Computed values

Task: estimate the DFT-HSE06 result for the point defect Bi$_\text{Te}$ (site 2 of 3) in In$_{4}$HgTe$_{3}$ [P2/c, monoclinic] (1-in-12 replacement).
Answer: density of states within about 0.4 eV of the Fermi energy 0.323 states/eV per atom